DFT results

Calculations on the point defect Pd_Se⁰ in trigonal PdTeSe [P3m1] (27-atom supercell, elemental reference states) with PET-MAD-S 1.6 (machine-learned potential) yield a defect formation enthalpy ΔHf of -0.06 eV.
With DFT (PBEsol), we obtain for orthorhombic Ga2NP (100) [Pmn2_1] (thickness t = 3.5 Å) an ionization potential of 5.66 eV.
With DFT (PBEsol), we obtain for Pd2GeSi [Pmn21] a density of states N(E) averaged over approximately EF ± 0.2 eV of 0.265 states/eV per atom.
Calculations on orthorhombic C3Si7 [Imm2] with PET-OMAD-S (machine-learned potential) yield a ΔHf of 0.07 eV per atom.
Calculations on a sheet of NbNBr [P3m1] (1 layer) with PET-OMAD-S (machine-learned potential) (remark: doubtful: it includes the strain energy of another functional's geometry) yield a ΔHf of -0.78 eV per atom.
Calculations on tetragonal MgZn4O5 [I-4] with r2SCAN meta-GGA (remark: doubtful: it includes the strain energy of another functional's geometry) yield a ΔHf of -1.87 eV per atom.
With r2SCAN meta-GGA, we obtain for the point defect Cu_i⁰ in monoclinic Ga2AlN3 [Cm] (36-atom supercell, elemental reference states) a defect formation enthalpy ΔHf of 6.60 eV.
With DFT (PBEsol), we obtain for monoclinic W3TaMo2B2P2 [Pm] a ρ of 13.04 g/cc, a mean nearest-neighbour distance of 2.268 Å, a length of lattice vector a of 6.257 Å, a lattice parameter b of 3.127 Å, a lattice parameter c of 6.614 Å and a conventional unit cell angle β of 97.30 degrees.
With DFT-LDA, we obtain for triclinic Ti2NbN3 [P-1] a length of lattice vector a of 2.996 Å, a lattice parameter b of 5.192 Å and a lattice parameter c of 7.928 Å.
Calculations on orthorhombic PtPdSi2 (010) [Pmc2_1] (thickness t = 12.2 Å) with DFT (PBE) yield a density of states N(E) averaged over approximately EF ± 0.2 eV of 0.446 states/eV per atom.
Calculations on tetragonal BaTeS2 (100) [P-42_1m] (thickness t = 10.8 Å) with r2SCAN meta-GGA yield a mean nearest-neighbour distance of 2.629 Å, a z_max − z_min of the slab's atomic positions of 10.05 Å and a smallest interatomic separation of 2.408 Å.
With HSE06 hybrid DFT, we obtain for a thin film exposing the (100) face of GeTe (ca. 12 Å thick) (remark: doubtful: this k-mesh is coarse for a metal) an ionization potential of 4.32 eV.
With r2SCAN meta-GGA, we obtain for the point defect P_Al⁰ (next to 4 As) in tetragonal Al3PAs2 [I-4m2] (30-atom supercell, elemental reference states) a defect formation enthalpy ΔHf of 3.24 eV.
Calculations on the point defect Bi_Te (next to 1 Li, 2 Sc and 1 Te) in monoclinic LiScTe4 [P2_1/c] (on 1 of 16 sublattice sites) with DFT (PBEsol) (remark: doubtful: the moment doesn't fit the electron count, so bands are partly filled on this k-mesh) yield a calculated E_LUMO − E_HOMO of 0.000 eV.
Calculations on bcc In (001) (thickness t = 5.6 Å) with r2SCAN+D4 yield an E_surf of 0.54 J/m². In the lab, In (I4/mmm) shows a mean surface energy of 0.63 J/m² (generally measured just below the melting point).
With PW91, we obtain for the (110) surface of FeAl [Pm-3m] (10.1 Å film) a work function Φ of 4.61 eV.